Compound, Space group, System, Method, Remark, Isotropic ¹⁷⁷Hf hyperfine coupling a [MHz], Axial ¹⁷⁷Hf hyperfine coupling b (A∥ = a + 2b) [MHz]
monoclinic HfO2, -, "defect pair of a sulfur atom occupying an oxygen lattice site and a zirconium atom occupying a hafnium lattice site, charge -1, spin 1/2, on the O site with 3 Hf at a mean 2.08 Å, about C1 symmetry, nucleus: Hf with 7 O at 2.05 to 2.27 Å, 3.16 Å from the atom with the most spin", r²SCAN on HSE06 geometries, hardly checked against measurements for such a metal; the isotropic part lacks core polarization, -21.4, 3.43
HfZrO4, Pc, "Ga on Hf's site next to La on Zr's site, polar orthorhombic phase, Hf and Zr in alternate (001) planes, charge -1, spin 1/2, about C1 symmetry, nucleus: Hf with 7 O at 2.02 to 2.31 Å, 2.12 Å from the atom with the most spin", PBEsol on HSE06 geometries, this charge is never the stable one; the isotropic part lacks core polarization, -6.27, 1.30
hafnon (HfSiO4), -, "defect pair of an aluminum atom occupying a silicon lattice site and silicon on the hafnium site, charge -2, spin 1/2, about C1 symmetry, nucleus: Hf with 8 O at 2.07 to 2.25 Å, 3.15 Å from the atom with the most spin", r²SCAN on HSE06 geometries, the isotropic part lacks core polarization, 4.79, 0.28